r2SCAN+rVV10 run on tetragonal Zn3Fe2Al4Te12 [#121] finished: ρ = 5.16 g/cm³, formation energy with respect to competing phases = 43 meV atom⁻¹, cohesive energy per atom = 3.25 eV atom⁻¹
r2SCAN+rVV10 run on orthorhombic BiGa2O5 [#62] finished: ρ = 7.75 g/cm³, formation energy with respect to competing phases = 70 meV atom⁻¹, cohesive energy per atom = 4.57 eV atom⁻¹, DOS(EF) = 0.27 per eV per atom
r²SCAN run on orthorhombic BaZn3O4 [#20] finished: ρ = 5.27 g/cm³, formation energy with respect to competing phases = 71 meV atom⁻¹, cohesive energy per atom = 4.11 eV atom⁻¹
r2SCAN+rVV10 run on monoclinic SrCuAsF7 [#14] finished: ρ = 4.02 g/cm³, formation energy with respect to competing phases = 27 meV atom⁻¹, cohesive energy per atom = 4.28 eV atom⁻¹
r²SCAN run on tetragonal YNiRuIrPdZn [#129] finished: ρ = 10.48 g/cm³, formation energy with respect to competing phases = 313 meV atom⁻¹, cohesive energy per atom = 4.86 eV atom⁻¹, DOS(EF) = 0.62 per eV per atom
r²SCAN run on Zr5B3 [Cmcm] finished: ρ = 6.34 g/cm³, formation energy with respect to competing phases = 77 meV atom⁻¹, cohesive energy per atom = 6.40 eV atom⁻¹, DOS(EF) = 0.75 per eV per atom
r2SCAN+rVV10 run on pyroxene-type BiGaO3 finished: ρ = 7.93 g/cm³, cohesive energy per atom = 4.57 eV atom⁻¹
r²SCAN run on orthorhombic OsNbO4 [#30] finished: ρ = 8.80 g/cm³, cohesive energy per atom = 6.33 eV atom⁻¹